Calculations on electron transport in rhombohedral Sr3Nb2O8 (R-3m) with HSE06 + SOC yield an absolute Seebeck coefficient S(T = 600 K) at doping level N = 1e+18 cm⁻³ of -479 μV K⁻¹, an absolute Seebeck coefficient S(T = 600 K) at doping level N = 1e+19 cm⁻³ of -284 μV K⁻¹ and an absolute Seebeck coefficient S(T = 600 K) at doping level N = 1e+20 cm⁻³ of -117 μV K⁻¹.
Calculations on tetragonal TlAgI2 (I4/mcm) with r²SCAN + SOC yield an undoped electrical conductivity over relaxation time along the a axis at 900 K of 0.00055 ×10¹⁸ per Ω m s and a c-axis electrical conductivity per relaxation time σ/τ of the undoped material at 900 K of 0.0010 ×10¹⁸ per Ω m s.